| Formula | Case | Method | Remark | Result |
|---|---|---|---|---|
| elementary step RuH(PF₃)₄* + * → Ru(PF₃)₄* + H* on Ru(0001) | - | harmonic transition-state theory on rev-vdW-DF2 | this method missed its lab check on barriers; a bond is so stretched that an adsorbate may be little more than its pieces; the barrier may be too low, as DFT didn't follow the whole path | log10 of the forward rate constant in s⁻¹ at 200 °C 7.7; log10 of the forward rate constant in s⁻¹ at 300 °C 8.6; log10 of the forward rate constant in s⁻¹ at 400 °C 9.2 |
| the reaction Mo(CO)6* → Mo(CO)5* + CO* on Mo(110) precovered with 4.6 H per nm² | 1.75 nm² cell | harmonic transition-state theory on r²SCAN+rVV10//rev-vdW-DF2 | the same calculation in rev-vdW-DF2 missed its lab check on clean surfaces' barriers; may be too fast, as any rise to the separated fragments isn't counted | log10 of the forward rate constant in s⁻¹ at 200 °C 11.9; log10 of the forward rate constant in s⁻¹ at 300 °C 12.0; log10 of the forward rate constant in s⁻¹ at 400 °C 12.1; log10(reaction probability per collision from the gas) at 300 °C, site blocking by the layer ignored 0.0 |